{"formula": "cubic Sn(SeO₃)₂", "sg": "Pa-3, cubic", "case": "(100)-oriented surface", "xc": "r2SCAN+rVV10", "ionization energy [eV]": 7.65}